DFT results

Sr2PtCu (#38) by DFT (r2SCAN) => heat of formation -0.5 eV/atom
La2ScAg3 (P4/mmm) by DFT (r2SCAN) => heat of formation -0.2 eV/atom
ZrPdAuGa (#216) by DFT (r2SCAN) => heat of formation -0.6 eV/atom
Sr4Ca3Mg (#123) by DFT (r2SCAN) => heat of formation 0.0 eV/atom
Y4Ir3Cu (#123) by DFT (r2SCAN) => heat of formation -0.7 eV/atom
KNa2UBr6 (#146) by r2SCAN+U => heat of formation -1.8 eV/atom
C7H5N3O2 (#2) by r2SCAN+rVV10 => heat of formation -0.1 eV/atom
LiFePt6 (#225) by DFT (r2SCAN) => heat of formation -0.4 eV/atom
Ba6Mg5In (#71) by DFT (r2SCAN) => heat of formation -0.1 eV/atom
Au3Ga (#63) by DFT (r2SCAN) => heat of formation -0.1 eV/atom
ScHf2Pt9 (#123) by DFT (r2SCAN) => heat of formation -1.2 eV/atom
Sm2Co3Ga9 (#63) by DFT (r2SCAN) => heat of formation -0.5 eV/atom
Ti2BC (#63) by DFT (r2SCAN) => heat of formation -0.9 eV/atom
SrLa5Zn4 (P4/mmm) by DFT (r2SCAN) => heat of formation -0.2 eV/atom
TiFe2Co3 (#65) by DFT (r2SCAN) => heat of formation -0.3 eV/atom
Tl3Bi2CrTe6 (#12) by r2SCAN+rVV10 => heat of formation -0.3 eV/atom